Computed values

At the r2SCAN+rVV10 level, the (201) surface of CsZnI3 (Cmc21) (remark: perhaps lowered by a distortion) shows a surface formation energy of 0.24 J m⁻².
At the r2SCAN level, K2Mg3SiP4 (C222) shows a calculated energy band gap of 1.60 eV.
At the r2SCAN+U, with HSE06's ε∞ level, FeMo2O8Tl (Pnma, orthorhombic) shows an ε(0) of 12.9.
At the r2SCAN+rVV10 level, the (213) surface of As4BeCdPb2 (I-42m, tetragonal) shows a surface formation energy of 0.70 J m⁻².
According to r2SCAN, the (110) surface of Al5Zr4 (I4/mmm, tetragonal) has a surface formation energy of 1.70 J m⁻².
At the r2SCAN+D4 level, the (10-14) surface of CdSb4Te7 (P-3m1) shows a surface formation energy of 0.36 J m⁻².
According to r2SCAN, the (01-11) surface of In2TeO6 (P321) (remark: may be polar) has a surface formation energy of 1.27 J m⁻².
According to rev-vdW-DF2, Mg2Si (Fm-3m, cubic) has a ρ of 2.00 g/cm^3 and a decomposition energy (negative if stable) of -53 meV atom⁻¹. In experiments on it, the density is 1.94 g/cm³ (300 K).
According to r2SCAN, the (13-1) surface of CuSn2As3 (Cc) has a surface formation energy of 0.63 J m⁻².
According to G0W0@r2SCAN, Ti3Zn (Pm-3m, cubic) has a G0W0 quasiparticle lifetime of electrons 2 eV above the Fermi level of 3.5 fs, a G₀W₀ IMFP for 2 eV electrons of 0.9 nm, a G₀W₀ IMFP for 5 eV electrons of 0.3 nm, a G0W0 quasiparticle lifetime of holes 2 eV below the Fermi level of 2.1 fs and an inelastic mean free path (IMFP) of 2 eV holes from G₀W₀ of 0.6 nm.
According to r2SCAN, Mn2NdO7Sr2 (I4/mmm, tetragonal) has a ρ of 6.10 g/cm^3, a decomposition energy (negative if stable) of -1 meV atom⁻¹ and a N(E_F) of 0.08 per eV per atom.
At the r2SCAN+rVV10 level, Ag2GeTeS2 (Cc) shows a ρ of 5.42 g/cm^3, a decomposition energy (negative if stable) of 58 meV atom⁻¹ and a cohesive energy per atom of 3.36 eV/atom.